Calculated properties

TiMnFePt (Pmmm); MACE-MPA-0 (machine-learned potential) (remark: doubtful: it relaxed to a cell whose proportions differ from the given one's by over 8%); average volume per atom 13.9 Å³/atom
trigonal TiVSn2S8 (P-3m1), -3.6% biaxial strain in the (0001) plane, other dimensions held; HSE06+D3(BJ); net spin moment 0.08 μ_B/atom
orthorhombic Ti4GeN2 (Cmcm), +3% uniaxial strain along [100]; r2SCAN meta-GGA; computed band-gap energy 0.00 eV
Hf2NbVN4 (Cm); HSE06 hybrid DFT; N(E) within ~0.4 eV of E_F 0.176 states/eV per atom